Simulation summary

Task: estimate the DFT (PBE) result for a Na dopant on a Ca site (Na_Ca) (site 3 of 3) in rhombohedral tricalcium silicate (substitution level 1/9).
Answer: a-axis lattice constant 7.247 Å, lattice parameter c 24.81 Å, mean dopant-site bond length (CN = 6) 2.502 Å and per-atom volume change ΔV/V_0 -0.929 %